TeOF2 in No. 4 was studied in r2SCAN+rVV10, where its formation energy from the elements equals -1.9 eV per atom.
CoSeI in No. 59 was studied in r2SCAN+rVV10, where its formation energy from the elements equals -0.2 eV per atom.
zeta-Mn2N in No. 60 was studied in r²SCAN, where its formation energy from the elements equals -0.5 eV per atom.
Lu3Os in Pnma was studied in r²SCAN, where its formation energy from the elements equals -0.3 eV per atom.
Fe5Al8 in No. 217 was studied in r²SCAN, where its formation energy from the elements equals -0.2 eV per atom.
Within r²SCAN, ilmenite LiNbO3 is found to have a formation energy from the elements of -2.8 eV per atom. Experiment gives LiNbO3 (R3c) a formation enthalpy of -1338 kJ/mol, or -2.774 eV/atom.
Within r2SCAN+D4, RhSbTe in No. 198 is found to have a formation energy from the elements of -0.6 eV per atom.
Y8C3O in R-3m was studied in optB86b-vdW, where its formation energy from the elements equals -0.8 eV per atom.
yavapaiite-type BaGe(PO4)2 was studied in r2SCAN+U, where its formation energy from the elements equals -2.7 eV per atom.
Within r²SCAN, Y5Pt3 in No. 193 is found to have a formation energy from the elements of -1.1 eV per atom.
Within PBEsol, TiNi2 in Fd-3m is found to have a formation energy from the elements of -0.4 eV per atom.
Within r2SCAN+rVV10, FeCo6 in No. 148 is found to have a formation energy from the elements of 0.0 eV per atom.